compound  space group  case  method  result
Ru2WN3  P3m1  neutral W vacancy (site 2 of 2), 48-atom cell  PBEsol  density of states within about 0.4 eV of the Fermi level 0.579 states/eV per atom
HfSiO4  I41/amd  neutral Si vacancy, 36-atom cell, from the pure elements  r2SCAN  formation energy 15.96 eV
Si4CGe3  R3m, No. 160  substitutional Al impurity at the Si site (Al_Si) (site 1 of 4), dopant: Al, 6.25%  PBEsol  density of states within about 0.4 eV of the Fermi level 0.144 states/eV per atom
Cu3BrI2(100) surface  Imm2, No. 44  6.3 Å slab  HSE06  calculated band gap 2.23 eV
CdHgTe2  R3m  (11-20) surface, 7.1 Å film  LDA  ionization potential 5.13 eV
CaMg2Sb2 (calcium magnesium antimonide)  P-3m1, No. 164  -  LDA  calculated band gap 0.76 eV
WIr  -  (100) film, about 11 Å thick  PBEsol  lattice constant a 2.761 Å; lattice constant b 4.811 Å; mean distance to the nearest neighbour 2.655 Å; height between the outermost atoms 8.778 Å
SrCeO3  P3m1  (11-20) surface, 3.9 Å film  HSE06  ionization potential 5.42 eV
HfZr2TiO8 (hafnium zirconium titanium oxide)  Pm, No. 6  substitutional Bi impurity at the Ti site (Bi_Ti), 1 in every 4 substituted  HSE06  calculated widest gap near the Fermi level 2.407 eV; calculated gap between filled and empty levels 0.677 eV; largest spin moment on one atom 0.223 μB
InAlP2 (indium aluminum phosphide)  P3m1, No. 156  -  PBE  volume 23.5 Å³/atom
CuAu-type NaBi(110) surface  -  12.0 Å slab  PBE  density of states within about 0.2 eV of the Fermi level 0.565 states/eV per atom
HfVS4 (hafnium vanadium sulfide)  C2/m, No. 12  isolated sheet, number of layers: 1  r²SCAN+D3(BJ)  magnetic moment 0.17 μB/atom